orthorhombic Sc9NiPd2 (Immm) by DFT-r2SCAN -> formation energy -0.4 eV per atom
orthorhombic Sc2Pd2AgAu (Amm2) by DFT-HSE06 -> formation energy -0.8 eV per atom
HfAu2 (P6/mmm) by RPA@r2SCAN -> formation energy -0.4 eV per atom
tetragonal Ba4Ga4AlSi3 (I-42m) by MS0 (remark: doubtful: it includes the strain energy of another functional's geometry) -> formation energy -0.3 eV per atom
trigonal Cu3Ga3S3Te2Se (P31m) by rVV10 -> formation energy -0.3 eV per atom
trigonal MoSi2C3 (P3m1) by PET-OMat-S (machine-learned potential) -> formation energy 0.1 eV per atom
trigonal InSiCN (P3m1) by PBEsol+D3(BJ) (remark: doubtful: it includes the strain energy of another functional's geometry) -> formation energy -0.2 eV per atom
hexagonal Y3ZnGa3Ge2 (P-62m) by rSCAN (remark: doubtful: it includes the strain energy of another functional's geometry) -> formation energy -0.7 eV per atom
rhombohedral PbSn4Se5 (R-3m) by MACE-MPA-0 (machine-learned potential) -> formation energy -0.5 eV per atom
rhombohedral BaCuZnIn (R3m) by DFT (LDA) (remark: doubtful: it includes the strain energy of another functional's geometry) -> formation energy -0.2 eV per atom
orthorhombic TaIrPtNi (Pmmm) by DFT (LDA) -> formation energy -0.6 eV per atom
trigonal Hf2ZrCN2 (P3m1) by RPA@r2SCAN -> formation energy -1.6 eV per atom
orthorhombic CoGe2 (Pnnm) by DFT-PBEsol -> formation energy -0.1 eV per atom
hexagonal Mg3N2 (P6_3/mmc) by DFT-r2SCAN -> formation energy -0.9 eV per atom [observed: Mg3N2 (cubic, Ia-3): formation enthalpy = -461 kJ/mol]
rhombohedral Ta2V3Cu (R-3m) by BEEF-vdW -> formation energy 0.0 eV per atom
monoclinic LiAlSe2O8 (C2/m) by DFT-r2SCAN -> formation energy -1.5 eV per atom
Ta4InGeN2 (P-6m2) by TPSS (remark: doubtful: it includes the strain energy of another functional's geometry) -> formation energy -0.5 eV per atom
hexagonal WCu (P6_3/mmc) by TM -> formation energy 1.2 eV per atom
orthorhombic ZrMo2Si6 (C222) by DFT-r2SCAN -> formation energy -0.4 eV per atom
Zr2RhNiCu2Al2 (P-4m2) by PET-OMat-S (machine-learned potential) -> formation energy -0.6 eV per atom
VPtGa (F-43m) by RPA@r2SCAN -> formation energy -0.5 eV per atom
orthorhombic In2BP3 (Imm2) by DFT-r2SCAN -> formation energy -0.2 eV per atom
orthorhombic TiAlSi (Cmcm) by DFT-HSE06 -> formation energy -0.5 eV per atom
orthorhombic SnPbSi2O8 (Cmmm) by DFT-r2SCAN -> formation energy -2.0 eV per atom